1. ZnO (P63mc) with Ce on 2.78% of the Zn sites (1.2×10²¹ cm⁻³), periodic array of neutral dopants, at the undoped r2SCAN lattice, site symmetry m, no spin-orbit coupling: r2SCAN (remark: not checked against measurements; another form is close in energy, and other methods may prefer it) mean energy of the minority-spin Ce f level in the conduction band (above the valence band edge) 4.29 eV, bottom of the minority-spin Ce f level in the conduction band (above the valence band edge) 3.62 eV, top of the minority-spin Ce f level in the conduction band (above the valence band edge) 5.64 eV, filling of the minority-spin Ce f level in the conduction band 0.0 %, share on Ce of the minority-spin Ce f level in the conduction band 80 %